[r2SCAN+rVV10] LiF(100) slab, reaction Li* + F* + 2 N2H4(g) → Li vacancy + LiF(N2H4)2(g) at a top Li atom (originally bonded to 5 F), 1.18 nm² surface cell (remark: not checked against measurements): overall reaction energy per atom removed = 2.18 eV
[r2SCAN] In2O3 (Ia-3) with Ce on 3.12% of the In sites (9.5×10²⁰ cm⁻³), periodic array of neutral dopants, site beside 6 O, at the undoped r2SCAN lattice, site symmetry 2, no spin-orbit coupling (remark: not checked against measurements; another form is close in energy, and other methods may prefer it; dopant states pin the Fermi level, so the carrier count is an estimate): mean energy of the second-lowest majority-spin Ce f level in the conduction band (above the valence band edge) = 3.61 eV, bottom of the second-lowest majority-spin Ce f level in the conduction band (above the valence band edge) = 3.38 eV, top of the second-lowest majority-spin Ce f level in the conduction band (above the valence band edge) = 3.77 eV, filling of the second-lowest majority-spin Ce f level in the conduction band = 0.0 %, share on Ce of the second-lowest majority-spin Ce f level in the conduction band = 91 %
[HSE06] monoclinic HfO2 (space group P21/c), Mg on Hf's site next to W on Hf's site, charge +1, spin 1/2, about C1 symmetry, nucleus: O with 1 Mg at 2.01 Å and 2 Hf at 2.01 to 2.05 Å, 2.75 Å from the atom with the most spin (remark: this charge is never the stable one): net p spin on the atom (in its PAW sphere) = 0.023 electrons
[r2SCAN ΔSCF on r2SCAN+rVV10 geometries] clean (100) surface of silicon with p(2×2) ordering of buckled dimers, N atom (bonded to 2 C and Ta; one of 3 alike) of intact adsorbed Ta(NMe2)5, coverage 0.85 × 10¹⁴ cm⁻² (remark: not checked against measurements; partly dissociated, with a bond stretched by over 18%; at best metastable, as a reacted form is lower): initial-state part of the N 1s shift (relative to N bonded to 2 C and Ta in gaseous Ta(NMe2)5, a mean over 5 such atoms) = 3.52 eV
[B3LYP-D4/C-PCM] second transition state in the aqueous cleavage of the Si-Sb bond of SiF3-SbH2 (a cluster model of antimony-doped silicon) by HF2⁻, 3 further explicit waters, etchant at 1 mol/L, associative path; at this point: Si-F forms and H transfer: Si-Sb distance (bond to the leaving group) = 2.637 Å, magnitude of the imaginary frequency = 144 cm-1, Si-F distance (forming bond) = 2.357 Å, angle between the forming bond and the bond to the leaving group = 82 degrees
[r2SCAN] amorphous In-Ga-Zn oxide (In:Ga:Zn = 3:2:1), O atom (bonded to 1 In, 1 Ga and 1 Zn; to 1 In, 1 Ga and 2 Zn without the defect; 2.77 Å from the defect) at an O vacancy holding one H (charge +1; as H on metal; the missing O was bonded to 1 In, 2 Ga and 1 Zn; nearest metals Ga at 1.8 Å, In at 2.0 Å, Ga at 2.6 Å, Zn at 3.1 Å and Ga at 3.2 Å) (remark: not checked against measurements; a learned potential made the glass; without the cell's charged background, about 0.2 eV higher per unit of positive charge; with the core hole its sign may differ): initial-state O 1s binding-energy shift (relative to its element's mean in the defect-free film) = 0.33 eV, initial-state O 1s binding-energy shift (relative to the same atom without the defect) = 0.03 eV
[r2SCAN + T-matrix and Boltzmann transport] aluminum nitride, gold interstitial, charge state +1, free-carrier scattering neglected, defect concentration 1 × 10²⁰ cm⁻³, directionally averaged (remark: this method missed its lab check on dopants that give free carriers; the defect's scattering is probably a little low; rough, as an atom is too loosely held to be harmonic): reduction of the lattice thermal conductivity at 300 K = 75 %, added thermal resistivity at 300 K = 8.8 m K/kW
[LDA] monoclinic (P21/c) HfO2 with Al on 3.12% of the cation sites, Y on 3.12% of the cation sites and compensating vacancies on 1.56% of the O sites, stress-free, one quasi-random Hf30AlYO63 cell (remark: not checked against measurements): mean optical permittivity = 4.90
[rev-vdW-DF2] dissociation of adsorbed AlClI into AlCl* and I* on Al-terminated ZrAl3(110) (D0₂₃ structure) (remark: this method puts whole depositions too far uphill): reaction energy (each species adsorbed separately) = 0.04 eV
[HSE06] hexagonal boron nitride, oxygen incorporated on the nitrogen sublattice complexed with boron on the nitrogen site, at the measured lattice, charge 0, spin 1/2, about C1 symmetry, nucleus: B with 3 B at 1.55 to 1.58 Å, part of the defect and with the most spin: quadrupole coupling eQVzz/h of ¹¹B = 4.48 MHz, field-gradient asymmetry η = 0.08, net spin on the atom (in its Voronoi cell) = 0.430 electrons, net s spin on the atom (in its PAW sphere) = 0.014 electrons, net p spin on the atom (in its PAW sphere) = 0.195 electrons
[r2SCAN+rVV10] hydroxylated α-cristobalite SiO2(101) (single silanols, 4.9 OH/nm²), reaction O-H* + Ge(OMe)4 → O-Ge(OMe)3* + MeOH (first ligand exchange), 1.63 nm² supercell: highest occupied level of the slab (before the step, relative to vacuum) = -8.31 eV, lowest unoccupied level of the slab (before the step, relative to vacuum) = -1.60 eV, change in the cell's outward dipole (at the transition state, from the surface before the step) = 0.62 e Å
[r2SCAN] amorphous In-Zn oxide (In:Zn = 1:1), O atom (bonded to 2 In and 2 Zn; to 1 In and 2 Zn without the defect; 3.69 Å from the defect) at interstitial H (charge +1; as a hydroxyl; nearest metals In at 2.6 Å, Zn at 2.6 Å, In at 2.6 Å, In at 2.7 Å and In at 3.2 Å) (remark: such values missed their lab check; a learned potential made the glass): quadrupole coupling C_Q of ¹⁷O = -2.27 MHz, field-gradient asymmetry η = 0.70
[HSE06] P on Si's site with added H near the interface of nitrided SiO2 on the polar faces of 4H-SiC, 4H-SiC (0001) Si-face/SiO2 after nitridation, interface 1, 3.3 Å into the 4H-SiC (remark: one site in one model; the passivant doesn't stay bonded at the defect): net spin moment (charge state 0) = 0.00 μB
[transition-state theory on RPBE with PBEsol's prefactor] isolated Ag adatom on Ti(0001) at an A step (square microfacet) (remark: the same calculation in r2SCAN+rVV10 missed its lab check on barriers; the prefactor is assumed, and may be tenfold off): rate per path of descending the step by exchange (25 °C) = 4.4 s⁻¹, rate per path of descending the step by exchange (100 °C) = 910 s⁻¹, rate per path of descending the step by exchange (250 °C) = 400000 s⁻¹, rate per path of descending the step by exchange (400 °C) = 1.2e+07 s⁻¹
[PBEsol] IrAl (space group Pm-3m), tungsten atoms randomly occupying iridium lattice sites, 2.8 defects per 100 lattice sites, i.e. 6% of the Ir sublattice: typical distance from W to the nearest W = 4.40 Å, typical distance from W to the nearest Ir = 3.02 Å, typical distance from W to the nearest Al = 2.58 Å, typical distance from Ir to the nearest Ir = 2.97 Å, typical distance from Ir to the nearest Al = 2.58 Å, typical distance from Al to the nearest Al = 2.98 Å
[HSE06 on r2SCAN+rVV10 geometries] non-polar orthorhombic (Pbcn) Hf0.75Zr0.25O2 with Ge on 3.12% of the cation sites, stress-free, one quasi-random Hf23Zr8GeO64 cell (remark: not checked against measurements): highest filled level relative to the polar Pca21 phase's (aligned at the anions) = -0.38 eV, lowest empty level relative to the polar Pca21 phase's (aligned at the anions) = -0.17 eV